Computed values

monoclinic YGaAl₂N₄ (Cm) by AM05 → reciprocal of the direction-averaged inverse hole effective mass 1.737 mₑ
MgZn7S6Se2 (P3m1), +1.5% biaxial strain in the (0001) plane by r²SCAN+rVV10 → reciprocal of the direction-averaged inverse hole effective mass 0.457 mₑ